First-principles data

| formula | theory | remark | result |
|---|---|---|---|
| a single W adatom at an A step (with a square microfacet) of Ag(111) | r²SCAN+rVV10 | this method missed its lab check on barriers; the adatom is metastable, as it's lower once it enters or rearranges the surface | migration barrier on the upper terrace, by hopping 0.054 eV; barrier to adatom hopping along the ascending step edge, on the lower terrace side 0.377 eV; step-edge crossing barrier for a downward hop, referenced to the adatom at the upper edge 0.532 eV; Ehrlich–Schwoebel barrier for hopping (step-descent saddle energy minus terrace saddle energy) 0.493 eV; push-out barrier for step descent, from the upper edge 0.089 eV; ΔEES for the exchange mechanism, ETS(descent) − ETS(terrace) 0.051 eV |
| Pt/Ir(111) (single adatom, B step, triangular microfacet) | RPBE | the same calculation in r2SCAN+rVV10 missed its lab check on barriers | migration barrier on the upper terrace, by hopping 0.273 eV; barrier to adatom hopping along the ascending step edge, on the lower terrace side 0.765 eV; step-edge crossing barrier for a downward hop, referenced to the adatom at the upper edge 0.389 eV; Ehrlich–Schwoebel barrier for hopping (step-descent saddle energy minus terrace saddle energy) -0.105 eV; push-out barrier for step descent, from the upper edge 1.049 eV; ΔEES for the exchange mechanism, ETS(descent) − ETS(terrace) 0.555 eV |
| a single Ru adatom at an A step (with a square microfacet), with Co in every third site of its edge, of Ru(0001) | r²SCAN+rVV10 | this method missed its lab check on barriers; functionals disagree on its spin; the added element's arrangement is assumed | migration barrier on the upper terrace, by hopping 0.608 eV; step-edge crossing barrier for a downward hop, referenced to the adatom at the upper edge 0.889 eV; Ehrlich–Schwoebel barrier for hopping (step-descent saddle energy minus terrace saddle energy) 0.547 eV; push-out barrier for step descent, from the upper edge 0.451 eV; ΔEES for the exchange mechanism, ETS(descent) − ETS(terrace) 0.108 eV |
| single Mn adatom at a type-A step edge (square microfacet) of Hf(0001) | DFT-PBEsol | the same calculation in r2SCAN+rVV10 missed its lab check on barriers; functionals disagree on its spin | migration barrier on the upper terrace, by hopping 0.077 eV; step-edge crossing barrier for a downward hop, referenced to the adatom at the upper edge 0.387 eV; Ehrlich–Schwoebel barrier for hopping (step-descent saddle energy minus terrace saddle energy) 0.314 eV; push-out barrier for step descent, from the upper edge 0.387 eV; ΔEES for the exchange mechanism, ETS(descent) − ETS(terrace) 0.314 eV |
| single Mg adatom at a type-A step edge (square microfacet) of Re(0001) | r²SCAN+rVV10 | this method missed its lab check on barriers | migration barrier on the upper terrace, by hopping 0.081 eV; barrier to adatom hopping along the ascending step edge, on the lower terrace side 0.274 eV; step-edge crossing barrier for a downward hop, referenced to the adatom at the upper edge 0.475 eV; Ehrlich–Schwoebel barrier for hopping (step-descent saddle energy minus terrace saddle energy) 0.427 eV |
| single Zn adatom at a type-A step edge (square microfacet) of Au(111) | RPBE | the same calculation in r2SCAN+rVV10 missed its lab check on barriers | migration barrier on the upper terrace, by hopping 0.088 eV; barrier to adatom hopping along the ascending step edge, on the lower terrace side 0.458 eV; step-edge crossing barrier for a downward hop, referenced to the adatom at the upper edge 0.087 eV; Ehrlich–Schwoebel barrier for hopping (step-descent saddle energy minus terrace saddle energy) -0.122 eV; push-out barrier for step descent, from the upper edge 0.060 eV; ΔEES for the exchange mechanism, ETS(descent) − ETS(terrace) -0.149 eV |
| a single Pd adatom at an A step (with a square microfacet) of Rh(111) | DFT-PBEsol | the same calculation in r2SCAN+rVV10 missed its lab check on barriers | migration barrier on the upper terrace, by hopping 0.133 eV; barrier to adatom hopping along the ascending step edge, on the lower terrace side 0.544 eV; step-edge crossing barrier for a downward hop, referenced to the adatom at the upper edge 0.600 eV; Ehrlich–Schwoebel barrier for hopping (step-descent saddle energy minus terrace saddle energy) 0.490 eV; push-out barrier for step descent, from the upper edge 0.793 eV; ΔEES for the exchange mechanism, ETS(descent) − ETS(terrace) 0.683 eV |